First-principles data

Crystal & Space group & Functional & Volume [A^3/atom] \\
\hline
Zr$_3$Pb$_2$N$_2$ & R-3m & DFT (r2SCAN) & 19 \\
Sr2MnTaO6 & I4/m & DFT (r2SCAN) & 12 \\
Co$_3$IrGe$_3$Sb$_6$Se$_3$ & R-3 & r2SCAN+rVV10 & 21 \\
Zr2InC & Cmcm & DFT (r2SCAN) & 18 \\
tin(II) oxalate & C2/c & r2SCAN+rVV10 & 13 \\
Na$_3$LiMg$_2$Zn$_2$F$_{12}$ & I4$_1$/acd & DFT (r2SCAN) & 12 \\
SrCaZr$_2$O$_6$ & R-3 & DFT (r2SCAN) & 14 \\
Ba$_2$LaYSnOS$_2$ & P4/nmm & r2SCAN+rVV10 & 28 \\